Simulation summary

alpha-Al2O3 in R-3c, P on Al's site, charge -1, spin 1/2, about C3 symmetry, nucleus: Al with 6 O at 1.87 to 1.98 Å, 3.18 Å from the atom with the most spin; DD-PBE0 on HSE06 geometries (remark: the isotropic part lacks core polarization); isotropic component of the aluminum-27 hyperfine interaction -6.09 MHz; axial part b of the aluminum-27 hyperfine interaction (A∥ = A<sub>iso</sub> + 2b) 0.93 MHz
AlN, Mg substituting for Al, charge 0, spin 1/2, about C3v symmetry, nucleus: Al with 4 N at 1.89 to 1.90 Å, 2.87 Å from the atom with the most spin; HSE (remark: rough, as it's sensitive to the k-mesh; the isotropic part lacks core polarization); isotropic component of the aluminum-27 hyperfine interaction 8.04 MHz; axial part b of the aluminum-27 hyperfine interaction (A∥ = A<sub>iso</sub> + 2b) 0.43 MHz